Formula & Symmetry & Functional & Result \\
\hline
Fe12As5 & R32 & r²SCAN & states at the Fermi level per eV per atom of its element (Fe 3d) 0.51; states at the Fermi level per eV per atom of its element (As 4s) 0.014; states at the Fermi level per eV per atom of its element (As 4p) 0.17 \\
Cs3F9RbZn2 & P-3m1 & r²SCAN & states at the Fermi level per eV per atom of its element (Zn 3d) 0.60; states at the Fermi level per eV per atom of its element (F 2p) 0.36 \\
MgCu3P2 & C2/m & r²SCAN & states at the Fermi level per eV per atom of its element (Cu 3d) 0.083; states at the Fermi level per eV per atom of its element (P 3p) 0.23 \\
MoNiPd4 & P2/m & r²SCAN & states at the Fermi level per eV per atom of its element (Mo 4d) 1.32; states at the Fermi level per eV per atom of its element (Ni 3d) 1.02; states at the Fermi level per eV per atom of its element (Pd 4d) 0.51 \\
Mo2P3 & P-6m2 & r²SCAN & states at the Fermi level per eV per atom of its element (Mo 4d) 0.35; states at the Fermi level per eV per atom of its element (P 3p) 0.040 \\
HfNbMoZn & P4mm & r²SCAN & states at the Fermi level per eV per atom of its element (Hf 5d) 0.63; states at the Fermi level per eV per atom of its element (Nb 4d) 1.06; states at the Fermi level per eV per atom of its element (Mo 4d) 0.82; states at the Fermi level per eV per atom of its element (Zn 3d) 0.021 \\
GaOY3 & Pm-3m & r²SCAN & states at the Fermi level per eV per atom of its element (Y 4d) 0.81; states at the Fermi level per eV per atom of its element (Ga 4s) 0.005; states at the Fermi level per eV per atom of its element (Ga 4p) 0.049; states at the Fermi level per eV per atom of its element (O 2p) 0.061 \\
AlTi2Zr & Amm2 & r²SCAN & states at the Fermi level per eV per atom of its element (Zr 4d) 0.48; states at the Fermi level per eV per atom of its element (Ti 3d) 0.69; states at the Fermi level per eV per atom of its element (Al 3p) 0.14 \\
Pd8SeSn2 & C2/m & r²SCAN & states at the Fermi level per eV per atom of its element (Pd 4d) 0.30; states at the Fermi level per eV per atom of its element (Sn 5s) 0.061; states at the Fermi level per eV per atom of its element (Sn 5p) 0.42; states at the Fermi level per eV per atom of its element (Se 4p) 0.37 \\
Al2YZn & Cmcm & r²SCAN & states at the Fermi level per eV per atom of its element (Y 4d) 0.70; states at the Fermi level per eV per atom of its element (Zn 3d) 0.012; states at the Fermi level per eV per atom of its element (Al 3p) 0.19 \\
Sr2Mg4InSn3 & P-4m2 & r²SCAN & states at the Fermi level per eV per atom of its element (Sr 4d) 0.18; states at the Fermi level per eV per atom of its element (In 5s) 0.099; states at the Fermi level per eV per atom of its element (In 5p) 0.35; states at the Fermi level per eV per atom of its element (Sn 5s) 0.018; states at the Fermi level per eV per atom of its element (Sn 5p) 0.38 \\
Ba2Cu3 & R-3m & r²SCAN & states at the Fermi level per eV per atom of its element (Ba 5d) 0.71; states at the Fermi level per eV per atom of its element (Cu 3d) 0.048 \\
Ti3Fe2Ga & P4/mmm & r²SCAN & states at the Fermi level per eV per atom of its element (Ti 3d) 0.47; states at the Fermi level per eV per atom of its element (Fe 3d) 0.30; states at the Fermi level per eV per atom of its element (Ga 4s) 0.020; states at the Fermi level per eV per atom of its element (Ga 4p) 0.15 \\
Gd2Tl & P63/mmc & r²SCAN & states at the Fermi level per eV per atom of its element (Gd 5d) 0.92; states at the Fermi level per eV per atom of its element (Gd 4f) 0.025; states at the Fermi level per eV per atom of its element (Tl 6s) 0.016; states at the Fermi level per eV per atom of its element (Tl 6p) 0.38 \\
AgScSnZn & Pmmm & r²SCAN & states at the Fermi level per eV per atom of its element (Sc 3d) 1.04; states at the Fermi level per eV per atom of its element (Ag 4d) 0.094; states at the Fermi level per eV per atom of its element (Zn 3d) 0.008; states at the Fermi level per eV per atom of its element (Sn 5s) 0.019; states at the Fermi level per eV per atom of its element (Sn 5p) 0.30 \\
NZnZr2 & P63/mmc & r²SCAN & states at the Fermi level per eV per atom of its element (Zr 4d) 0.59; states at the Fermi level per eV per atom of its element (Zn 3d) 0.016; states at the Fermi level per eV per atom of its element (N 2p) 0.069 \\